DFT results

Calculations on the (110) surface plane of cubic CdF₂ (thickness t = 9.5 Å) with PET-MAD-S 1.6 (machine-learned potential) yield a surface energy σ of 0.7 J/m².
Calculations on the (11-20) surface of PtTe (R-3m) (4.0 Å film) with vdW-DF-C09 (remark: doubtful: it includes the strain energy of another functional's geometry) yield a surface energy σ of 1.1 J/m².
With MACE-MPA-0 (machine-learned potential), we obtain for the (111) surface plane of PdRu₃ (Pm3̄m) (thickness t = 4.4 Å) a surface energy σ of 1.9 J/m².
With PBE, we obtain for the (112̄0) surface plane of InScO₃ (R3c) (thickness t = 5.5 Å) a surface energy σ of 1.2 J/m².
With PET-OMat-S (machine-learned potential), we obtain for the (001) surface of α-cristobalite SiO2 (P43212) (7.0 Å film) a surface energy σ of 1.9 J/m². Measurements on SiO2 (phase not stated) find a mean surface energy of 0.2577 J/m² (powder, filler surface in air, sum of dispersion and polar components, gravimetric wetting measurement).
With PBE, we obtain for the (100) surface plane of Co₂CSe (Pmn2₁) (thickness t = 8.3 Å) a surface energy σ of 0.4 J/m².
With r²SCAN+D3(BJ)-ATM, we obtain for the (100) surface plane of ordered CdS₀.₂Se₀.₈ (Imm2) (thickness t = 8.7 Å) (remark: doubtful: it includes the strain energy of another functional's geometry) a surface energy σ of 0.5 J/m².
With LDA, we obtain for the (010) surface plane of Ta₃CN₂ (Amm2) (thickness t = 4.6 Å) (remark: doubtful: it includes the strain energy of another functional's geometry) a surface energy σ of 3.9 J/m².
Calculations on the (100) surface plane of RhCuAl₄ (I422) (thickness t = 12.1 Å) with LDA (remark: doubtful: it includes the strain energy of another functional's geometry) yield a surface energy σ of 1.7 J/m².
With PBEsol, we obtain for the (112̄0) surface plane of ScTlSe₂ (R3̄m) (thickness t = 7.8 Å) a surface energy σ of 0.5 J/m².
With r2SCAN, we obtain for the (112̄0) surface plane of delafossite PdCoO₂ (thickness t = 4.2 Å) (remark: doubtful: it includes the strain energy of another functional's geometry) a surface energy σ of 1.9 J/m².
Calculations on the (001) surface plane of rutile VO₂ (P4₂/mnm) (thickness t = 4.2 Å) with PBEsol yield a surface energy σ of 1.6 J/m².
With r2SCAN, we obtain for the (100) surface of BeZnSnGeP4 (I-4) (13.5 Å film) (remark: doubtful: it includes the strain energy of another functional's geometry) a surface energy σ of 1.1 J/m².
With PBE, we obtain for the (100) surface plane of RuNiGe₂ (Pmn2₁) (thickness t = 6.3 Å) a surface energy σ of 1.6 J/m².
With PBEsol, we obtain for the (101̄0) surface plane of Pb₆S₅Se (P3̄m1) (thickness t = 7.3 Å) a surface energy σ of 0.4 J/m².
With PBEsol+D3(BJ), we obtain for the (111) surface plane of MgIn₃ (Pm3̄m) (thickness t = 10.7 Å) (remark: doubtful: it includes the strain energy of another functional's geometry) a surface energy σ of 0.7 J/m².
With PBEsol, we obtain for the (001) surface plane of AuCuAl₂ (P2₁/m) (thickness t = 12.6 Å) a surface energy σ of 1.6 J/m².
With MACE-MPA-0 (machine-learned potential), we obtain for the (010) surface plane of ordered Ta₀.₅Nb₀.₅P (Pmm2) (thickness t = 14.9 Å) a surface energy σ of 2.4 J/m².
With WC, we obtain for the (100) surface plane of Si₂CGe (Pmn2₁) (thickness t = 5.2 Å) (remark: doubtful: it includes the strain energy of another functional's geometry) a surface energy σ of 1.4 J/m².
Calculations on the (0001) surface plane of hexagonal Lu₂O₃ (thickness t = 5.7 Å) with rSCAN (remark: doubtful: it includes the strain energy of another functional's geometry) yield a surface energy σ of 0.9 J/m².
Calculations on the (11-20) surface of ZnFeTe2 (P-3m1) (8.3 Å film) with PET-OMat-S (machine-learned potential) yield a surface energy σ of 0.3 J/m².
Calculations on the (100) surface plane of T′-La₂CuO₄ (thickness t = 9.9 Å) with optB88-vdW (remark: doubtful: it includes the strain energy of another functional's geometry) yield a surface energy σ of 1.2 J/m².
Calculations on the (11-20) surface of Sn3CGe2 (P3m1) (6.1 Å film) with PET-MAD-S 1.6 (machine-learned potential) yield a surface energy σ of 0.5 J/m².
With r²SCAN+SOC, we obtain for the (110) surface of VTaC2 (P4/mmm) (4.3 Å film) a surface energy σ of 1.7 J/m².
Calculations on the (100) surface plane of ordered Sc₀.₈Al₀.₂N (C2/m) (thickness t = 9.1 Å) with PBE yield a surface energy σ of 3.3 J/m².
With EAM (force field), we obtain for the (112̄0) surface plane of Ag₂Cu₂Al (R3m) (thickness t = 4.2 Å) a surface energy σ of 1.3 J/m².
Calculations on the (100) surface plane of Mn₂AlB₂ MAB phase (thickness t = 4.3 Å) with PBEsol yield a surface energy σ of 3.5 J/m².
With PBE+D3, we obtain for the (11-20) surface of Al2PAs (R3m) (4.0 Å film) (remark: doubtful: it includes the strain energy of another functional's geometry) a surface energy σ of 0.8 J/m².
With PET-OMAD-S (machine-learned potential), we obtain for the (010) surface plane of NbPt₂ (Immm) (thickness t = 7.9 Å) a surface energy σ of 2.8 J/m².
Calculations on the (112̄0) surface plane of CrFeTe₂ (P3̄m1) (thickness t = 6.0 Å) with SevenNet-0 (machine-learned potential) yield a surface energy σ of 0.5 J/m².
Calculations on the (010) surface plane of ordered Ge₀.₅Si₀.₅O₂ (P2₁/c) (thickness t = 4.4 Å) with PBE yield a surface energy σ of 0.8 J/m².
With LDA, we obtain for the (100) surface plane of SnSi₂CGe₂ (Imm2) (thickness t = 5.4 Å) a surface energy σ of 0.9 J/m².